First-principles data

Mo(110) with adsorbed SiF(CH₃)₂
functional: rev-vdW-DF2
total net Bader charge summed over the adsorbate atoms: -0.40 e
ΔΦ (after minus before adsorption) at one adsorbate per 1.12 nm²: -0.46 eV
highest-frequency harmonic mode of the adsorbate: 3034 cm-1